Compound & Case & Functional & Remark & E$_{sol}$(In) per In, bixbyite In$_2$O$_3$ absorbed, monoclinic HfO$_2$ expelled [eV per In] & Absolute change in vacuum-level offset upon doping [eV] \\
\hline
unsupported (101) nanosheet comprising 6 cationic layers of t-HfO$_2$ (P42/nmc) & indices based on a 3.6 × 3.6 × 5.2 Å unit cell, no adsorbates, 2 In_Hf + 1 V_O per 45 Å² cell, dopants at the slab center & LDA on r2SCAN+rVV10 geometries & not checked against measurements; the doped film is only metastable; includes a rearrangement of a face & 0.633 & 0.23 \\